DFT results

r²SCAN gives amorphous silicon germanium boron phosphorus oxide (Ge/(Si+Ge+B+P) = 0.27, B/(Si+Ge+B+P) = 0.16, P/(Si+Ge+B+P) = 0.16) (remark: a learned potential made the glass) a static dielectric constant of 4.79.
r²SCAN predicts that amorphous In59Sn31Zn10 oxide (remark: a learned potential made the glass) has a static dielectric constant of 17.2.
r²SCAN gives amorphous silicon hafnium yttrium oxide (Hf/(Si+Hf+Y) = 0.32, Y/(Si+Hf+Y) = 0.21) (remark: a learned potential made the glass) a static dielectric constant of 10.9.
r²SCAN predicts that amorphous Hf-Si-O (cation ratio Hf:Si = 89:11) (remark: a learned potential made the glass) has a static dielectric constant of 17.5.
r²SCAN gives amorphous zinc tin aluminum oxide (Sn/(Zn+Sn+Al) = 0.24, Al/(Zn+Sn+Al) = 0.11) (remark: a learned potential made the glass) a static dielectric constant of 12.7.
r²SCAN gives amorphous IGTO (In:Sn:Ga = 69:19:12) (remark: a learned potential made the glass) a static dielectric constant of 15.6.
r²SCAN gives amorphous Hf39Al33Y28 oxide (remark: a learned potential made the glass) a static dielectric constant of 15.3.
r²SCAN predicts that amorphous Te-Ge-Si (33 at.% Ge and 33 at.% Si, balance Te) (remark: a learned potential made the glass) has a static dielectric constant of 17.3.
r²SCAN predicts that amorphous silicon aluminum boron oxide (Al/(Si+Al+B) = 0.37, B/(Si+Al+B) = 0.05) (remark: a learned potential made the glass) has a static dielectric constant of 4.94.
r²SCAN gives amorphous HfSiAlON (23.2 at.% Hf, 7.3 at.% Si, 4.1 at.% Al, 62.2 at.% O and 3.3 at.% N) (remark: a learned potential made the glass) a static dielectric constant of 14.3.
r²SCAN gives amorphous tin magnesium gallium oxide (Sn0.76Mg0.19Ga0.05O1.785) (remark: a learned potential made the glass) a static dielectric constant of 14.4.
r²SCAN predicts that amorphous Se-Ge-As-S (32 at.% Ge, 13 at.% As and 10 at.% S, balance Se) (remark: a learned potential made the glass) has a static dielectric constant of 12.0.